Computed values

With a mean-field microkinetic model on optB88-vdW//rev-vdW-DF2 (worse than guessing on published processes), we obtain for thermal atomic layer deposition of Mo on Mo(321) using Mo((CH$_3$)$_3$CN)2(N(CH$_3$)$_2$)2 followed by Si$_2$H$_6$ (doses: 10 Pa for 2 s then 100 Pa for 10 s, with 5 s purges) (remark: this model missed its lab check; every site acts as a step edge in the model; the model has no sink for the precursor's carbon, so any that stays limits growth; saturation is unsure, as dense layers rebuild the surface; no growth of Mo, with solid Si favoured; that may be false, as this functional puts deposition too far uphill) a net Mo gain per ALD cycle at a substrate temperature of 300 °C of 0.00 atoms/nm² and a net Mo gain per ALD cycle at a substrate temperature of 400 °C of 0.00 atoms/nm².